Compound & Symmetry & Case & Functional & Remark & Total spin magnetic moment of the cell [μB] \\
\hline
SrTiO3 & R3m & neutral Ti vacancy, 35-atom cell & PBEsol & doubtful & 4 \\